First-principles data

| formula | method | remark | result |
|---|---|---|---|
| Zn0.3125Cd0.6875Se/Cd0.4375Mg0.5625S0.25Se0.75 on InP(001) | HSE06+SOC | - | electron barrier from the first layer into the second 0.471 eV; hole barrier from the first layer into the second 0.535 eV; theoretical first layer's gap 1.56 eV; theoretical second layer's gap 2.56 eV |
| P-43m Cu3TaSe4(110) on Pnma LaScO3(100) | r2SCAN+rVV10 | - | work of separation 0.873 J/m²; shortest distance across 1.81 Å; interface dipole 0.711 eV |
| I41/a CaZnF4(001) on Fm-3m ZrO2(110) | r2SCAN+rVV10 with HSE06 band edges | - | valence offset (film less substrate) -3.15 eV; conduction offset (film less substrate) -0.324 eV |
| P4/nmm ZrSiSe(001) on Ama2 Sr2GeSe4(100) | r2SCAN+rVV10 | - | shortest distance across 3.17 Å; interface dipole 0.436 eV |
| film of hexagonal NdGa2(0001) on tetragonal ZrSiS(001) | r2SCAN+rVV10 | - | work of separation 2.06 J/m²; shortest distance across 2.87 Å; contact potential -1.24 eV |
| film of orthorhombic MoO3(100) on rhombohedral BaTiO3(11-20) | r2SCAN+rVV10 | - | work of separation 0.320 J/m²; shortest distance across 2.69 Å; interface dipole 0.379 eV |
| Pm-3m BaZrO3(100) on Pm-3m SrTiO3(100) | r2SCAN+rVV10 | - | work of separation 1.73 J/m²; shortest distance across 1.93 Å; interface dipole -0.979 eV |
| Ti3SiC2/InGaAs2(001) stack | r2SCAN with HSE06 band edges | this method failed a lab check: a barrier's change between two contacts on one III–V crystal; this method failed a lab check: a barrier's change between two nitrides or other such compounds on Si or Ge | electron barrier -0.279 eV; hole barrier 0.798 eV |